Calculated properties

crystal & theory & interfacial dipole energy [eV] \\
\hline
Bi₂In₄S₉(001) (P2₁/m) deposited on BiAlO₃(112̄0) (R3c) & r2SCAN+rVV10 & 0.70 \\
MoN(101̄0) (P6₃mc) deposited on SrTiO₃(100) (Pm3̄m) & r2SCAN+rVV10 & 0.53 \\
Pm-3m LuPd(110) on C2/c SrGa4O7(001) & r2SCAN+rVV10 & -0.15 \\
P-62m TaN(11-20) on P4mm BaTiO3(100) & r2SCAN+rVV10 & 0.47 \\